Computed values

DFT (r2SCAN) gives Mg2CuV2O8 (space group P21/c) a maximum site-projected spin moment of 0.640 μB. DFT (PBE) predicts that tetragonal Ni$_9$B$_2$Si$_4$ (space group No. 121) has a maximum site-projected spin moment of 0.000 μB. DFT (r2SCAN) gives orthorhombic Ba$_2$Mn$_2$O$_5$ (space group No. 46) a maximum site-projected spin moment of 3.930 μB. SCAN predicts that orthorhombic TiHf$_2$NbO$_8$ (space group No. 47) (+2.4% biaxial strain in the (100) plane, other dimensions held) has a maximum site-projected spin moment of 0.428 μB. DFT (r2SCAN) gives KBaCrO3 (space group Cmce) a maximum site-projected spin moment of 2.820 μB. DFT (PBE) predicts that trigonal TiCrSe$_2$ (space group No. 164) (remark: doubtful) has a maximum site-projected spin moment of 3.430 μB. PBEsol0 predicts that hexagonal RbNiI$_3$ (space group No. 194) has a maximum site-projected spin moment of 1.506 μB. PBE+U predicts that rhombohedral Mn$_3$FeCr$_2$O$_8$ (space group No. 166) has a maximum site-projected spin moment of 4.530 μB. PBE+U predicts that Sr4MoVO8 (space group Cmmm) has a maximum site-projected spin moment of 1.750 μB. DFT (r2SCAN) gives tetragonal SrCo$_2$B$_2$O$_6$ (space group No. 121) a maximum site-projected spin moment of 2.660 μB. DFT-LDA predicts that spinel CoCr$_2$O$_4$ has a maximum site-projected spin moment of 2.649 μB. PBE+U predicts that orthorhombic EuTiGe$_2$ (space group No. 65) has a maximum site-projected spin moment of 6.710 μB.